Simulation summary

crystal  space group  functional  result
CdKCsF4  I4mm, no. 107  r2SCAN meta-GGA  hole effective mass in the ab plane 2.0 m_e
Dy2Te4SO14  P-1  r2SCAN meta-GGA  effective mass of holes at 17° to the a-axis 4.4 m_e; hole effective mass at 24° from the b axis 7.3 m_e; m* of holes at 20° from the normal to (001) 12 m_e
Cs2Li2CoO4  P-1  r²SCAN+U  hole effective mass at 3° from the b axis 5.0 m_e
C2H8AsNO6  P21/c  r²SCAN+rVV10  hole effective mass along [010] 10 m_e; hole effective mass mh* at 18° to the [10−1] axis 21 m_e; hole effective mass mh* at 24° to the [101] axis 25 m_e
C2H9B3Cl2N4  P-1, no. 2  r²SCAN+rVV10  hole effective mass at 17° from the b axis 2.7 m_e; effective mass of holes at 16° to the a-axis 8.0 m_e
Ag2HgNpO6  P-1  r2SCAN meta-GGA  hole effective mass mh* at 17° to the [1−1−1] axis 1.8 m_e; mh at 19° to [001] 2.5 m_e; hole effective mass mh* at 26° to the [111] axis 9.8 m_e
Nb2Sr3Li6O11  Pmma, no. 51  r2SCAN meta-GGA  mh* (∥ a) 1.3 m_e; effective mass of holes in the c direction 4.7 m_e
FeI2Br  Imm2, no. 44  r²SCAN+U+rVV10  mh* (∥ a) 0.26 m_e; hole effective mass along [010] 20 m_e
MnZnF4  Pnc2, no. 30  r²SCAN+U  effective mass of holes in the c direction 11 m_e; mh* (∥ a) 13 m_e; hole effective mass along [010] 21 m_e
Ba2SrWO6  C2/m  r2SCAN meta-GGA  effective mass of holes at 16° to the a-axis 2.0 m_e; m* of holes at 16° from the normal to (001) 4.4 m_e; hole effective mass along [010] 6.3 m_e
CrFr2F5  P4/mmm, no. 123  r²SCAN+U  hole effective mass in the ab plane 14 m_e; effective mass of holes in the c direction 21 m_e
PuSr2K3O6  C2/m, no. 12  r2SCAN meta-GGA  hole effective mass along [010] 6.9 m_e; effective mass of holes at 7° to the a-axis 19 m_e
C8H11N3O3S  P-1  r²SCAN+rVV10  hole effective mass mh* at 16° to the [101] axis 10 m_e; hole effective mass mh* at 16° to the [110] axis 17 m_e; hole effective mass mh* at 12° to the [1−1−1] axis 37 m_e
RbC4O3SF9  P2_1/c, no. 14  r²SCAN+rVV10  mh* (∥ a) 2.2 m_e; hole effective mass along [010] 5.0 m_e
SnBiBS4  P2_1, no. 4  r²SCAN+rVV10  effective mass of holes at 3° to the a-axis 0.65 m_e; hole effective mass along [010] 2.1 m_e; m* of holes at 3° from the normal to (001) 4.5 m_e
SnIn2Se4  P-42m, no. 111  r²SCAN+rVV10  hole effective mass in the ab plane 0.79 m_e; effective mass of holes in the c direction 0.63 m_e